- CdMg3TeS3 [#160]: HSE06 theoretical band gap 2.50 eV
- SrO3 [#41], +4.5% shear strain between [100] and [010]: r2SCAN theoretical band gap 2.88 eV
- Zn3SeTe2 [#115]: r2SCANh theoretical band gap 2.08 eV
- In4Al2AsSb5 [P3m1], +1% biaxial strain in the (0001) plane: r2SCAN+D3(BJ) (remark: doubtful: the gap is so narrow that the bands may be crossed or inverted) theoretical band gap 0.05 eV
- ZnBeS2 [#115], -3% biaxial strain in the (001) plane: HSE06 theoretical band gap 3.84 eV
- In2Pt [#225]: HSEsol theoretical band gap 0.00 eV
- Ag2MgSiSe4 [#31]: HSE06 theoretical band gap 1.97 eV
- Sn2GaCuBa [#107], on the lattice of BaPtGaSn2: HISS theoretical band gap 0.00 eV